PdAg5Sn2 [Pmm2, No. 25], under biaxial strain of +1% in the (100) plane by DFT-PBE → mean in-plane stress (negative in compression) 1.218 GPa